DFT results

With r²SCAN+rVV10, we obtain for rhombohedral C21H30CuF6Sb [R3, rhombohedral] a mh* (ab plane) of 7.0 m0 and a hole effective mass along the c axis of 15 m0. Calculations on trigonal Sr2RaTe3 [P-3m1, trigonal] with r²SCAN+rVV10 yield a mh* (ab plane) of 0.74 m0 and a hole effective mass along the c axis of 0.66 m0.